Computed values

We ran HSE06 + SOC on the Zn0.125Cd0.875Se/Zn0.3125Cd0.6875S0.5625Se0.1875Te0.25 heterojunction, coherently strained to (001)-oriented Zn0.25Cd0.75Se and found that its electron barrier from the first layer into the second layer is 0.250 eV, its hole barrier from the first layer into the second layer is -0.160 eV, its calculated band gap E_g of the first layer is 1.44 eV and its calculated band gap E_g of the second layer is 1.53 eV.

We ran HSE06 + SOC on the AlAs0.75P0.25/germanium heterojunction, coherently strained to (110)-oriented Ge (remark: this method failed a lab check: barrier for electrons) and found that its electron barrier from the first layer into the second layer is 0.0752 eV.